Computed values

Calculations on Nb3MoRu5Co3 in Pmm2 (-1% uniaxial strain along [001]) with DFT (LDA) yield a volume of 13.4 Å³/atom. Calculations on WCrO6 in P4/mmm with DFT-PBEsol yield a volume of 12.8 Å³/atom. Calculations on PdAuAg6 in P4/mmm, #123 with DFT (r2SCAN) yield a volume of 17.0 Å³/atom. Calculations on InGa3Sb3As in Cm, #8 with PET-OMat-S (machine-learned potential) yield a volume of 29.9 Å³/atom.